Simulation summary

* S-doped Cu Σ19(116) grain boundary (interstitial site 1 + large-volume substitutional site) with a vacancy at the small-volume site: PET-MAD (a learned potential, grain ang: 16, relaxed ang: 12) segregation energy per point defect -0.484 eV, excess volume 0.992 Å